At the r2SCAN molecular dynamics level, a recoiling Hf atom in HfO2 (monoclinic baddeleyite structure, axes a < b < c, β = 99°, bonded to 7 O, 192-atom cell at 0 K, kicked about 3° off the line of one of its bonds, away from that neighbour, 16° from pointing at a bonded neighbour, 68° from the c axis, on a line that passes 0.6 Å from the O atom 2.1 Å ahead) shows a greatest kinetic energy of any other atom (after a recoil of 11.9 eV) of 1.2 eV, a greatest kinetic energy of any other atom (after a recoil of 17.2 eV) of 1.9 eV, a greatest kinetic energy of any other atom (after a recoil of 20.6 eV) of 2.3 eV, a greatest kinetic energy of any other atom (after a recoil of 24.8 eV) of 2.9 eV, a greatest kinetic energy of any other atom (after a recoil of 29.7 eV) of 3.7 eV and a greatest kinetic energy of any other atom (after a recoil of 35.7 eV) of 4.7 eV.
At the r2SCAN molecular dynamics level, a primary Sb recoil in GaSb (F-43m, #216) (T = 0 K, 144 atoms, CN = 4 (Ga), initial velocity along [0.32 -0.48 1], 26° off the PKA→bonded neighbor vector, impact parameter b = 1.2 Å to Ga 2.4 Å ahead) shows a greatest kinetic energy of any other atom (after a recoil of 6.91 eV) of 2.8 eV, a greatest kinetic energy of any other atom (after a recoil of 8.29 eV) of 3.4 eV, a greatest kinetic energy of any other atom (after a recoil of 9.95 eV) of 4.1 eV, a greatest kinetic energy of any other atom (after a recoil of 10.9 eV) of 4.5 eV and a greatest kinetic energy of any other atom (after a recoil of 11.9 eV) of 4.9 eV.